Within DFT (r2SCAN), CoCeSb2 (P4/nmm, No. 129) is found to have an EFG Vzz (Co) of -2.19 ×10²¹ V/m², an electric field gradient asymmetry η at the cobalt nucleus of 0.00, a Co quadrupolar coupling constant CQ (absolute value) of 22.2 MHz and a highest NQR transition frequency for Co of 4.76 MHz. Within r2SCAN+rVV10, Ce2CaRb2Se6 (C2/m, No. 12) is found to have an EFG Vzz (Rb) of -4.20 ×10²¹ V/m², an electric field gradient asymmetry η at the rubidium nucleus of 0.20, a Rb quadrupolar coupling constant CQ (absolute value) of 13.6 MHz, a highest NQR transition frequency for Rb of 6.83 MHz, an EFG Vzz (Ca) of 0.97 ×10²¹ V/m² and an electric field gradient asymmetry η at the calcium nucleus of 0.30. Within DFT (r2SCAN), Pt4AuIn (P21/m) is found to have an EFG Vzz (In) of -3.88 ×10²¹ V/m², an electric field gradient asymmetry η at the indium nucleus of 0.26, an In quadrupolar coupling constant CQ (absolute value) of 72.4 MHz and a highest NQR transition frequency for In of 12.0 MHz. Within DFT (r2SCAN), AgSc2 (Cmcm, No. 63) is found to have an EFG Vzz (Ag) of -2.96 ×10²¹ V/m² and an electric field gradient asymmetry η at the silver nucleus of 0.56. VS (Cmcm) was studied in DFT (r2SCAN), where its EFG Vzz (V) equals -1.24 ×10²¹ V/m², its electric field gradient asymmetry η at the vanadium nucleus equals 0.22, its V quadrupolar coupling constant CQ (absolute value) equals 1.55 MHz, its highest NQR transition frequency for V equals 0.331 MHz, its EFG Vzz (S) equals 0.71 ×10²¹ V/m² and its electric field gradient asymmetry η at the sulfur nucleus equals 0.70. Sc3Cu2Ga3 (Cmcm) was studied in DFT (r2SCAN), where its EFG Vzz (Cu) equals 2.87 ×10²¹ V/m², its electric field gradient asymmetry η at the copper nucleus equals 0.10, its Cu quadrupolar coupling constant CQ (absolute value) equals 15.2 MHz and its highest NQR transition frequency for Cu equals 7.63 MHz. Within DFT (r2SCAN), CsKZnSn (P21/m) is found to have an EFG Vzz (Cs) of -4.80 ×10²¹ V/m², an electric field gradient asymmetry η at the cesium nucleus of 0.51, a Cs quadrupolar coupling constant CQ (absolute value) of 0.398 MHz, a highest NQR transition frequency for Cs of 0.083 MHz, an EFG Vzz (K) of 0.68 ×10²¹ V/m² and an electric field gradient asymmetry η at the potassium nucleus of 0.05. Within DFT (r2SCAN), Na3Ac2(BO3)3 (Amm2) is found to have an EFG Vzz (Ac) of 18.5 ×10²¹ V/m² and an electric field gradient asymmetry η at the actinium nucleus of 0.60.